* Sn2GePb5 (#25), +2% biaxial strain in the (001) plane: GGA-PBE calculated bandgap 0.00 eV